When the reaction [CHO2]* + HfCp(NMe2)3 → NMe2* + [CHO2]Hf(C5H5)(NMe2)2 (HfCp(NMe2)3 = (cyclopentadienyl)tris(dimethylamido)hafnium) at a full inhibitor layer of HCOOH (bound by HCOOH + OH* → CHO2* + H2O; 4.1 per nm²), less one molecule per cell, on amorphous SiO2 with 4.1×10¹⁴ OH/cm² (lateral cell area 1.45 nm², under 10 Pa of gas) is calculated with transition-state theory on r2SCAN+rVV10 (remark: not checked against measurements; from a constrained structure, not a true saddle; one patch of a glass that a learned potential made; the separated products may be too high; the slab has a lower form; with estimated vibrations), the log10 of the site-normalized net reaction rate in s⁻¹ at 150 °C, with competing channels neglected is -2.3, the log10 of the site-normalized net reaction rate in s⁻¹ at 250 °C, with competing channels neglected is -2.8 and the log10 of the site-normalized net reaction rate in s⁻¹ at 350 °C, with competing channels neglected is -3.1.

We ran LAK + Boltzmann transport with a constant mean free path on LiRh2Ge (#225) (structure optimized with r2SCAN) (remark: not checked against measurements) and found that its transverse ordinary magnetoresistance Δρ/ρ0 (three-axis mean, B × mean free path = 100 T·nm) is 0.29 %, its transverse ordinary magnetoresistance Δρ/ρ0 (three-axis mean, B × mean free path = 1000 T·nm) is 14 %, its longitudinal Lorentz-force magnetoresistance Δρ/ρ0 (three-axis mean, B × mean free path = 100 T nm) is 0.082 % and its longitudinal Lorentz-force magnetoresistance Δρ/ρ0 (three-axis mean, B × mean free path = 1000 T nm) is 2.3 %.